[RPBE] Ru(0001) surface at 1/4 monolayer carbon coverage (remark: the added element's arrangement is assumed): work function = 5.29 eV
[RPBE] Cu(100) with Ti in a quarter of its top layer (remark: the added element's arrangement is assumed): work function = 3.79 eV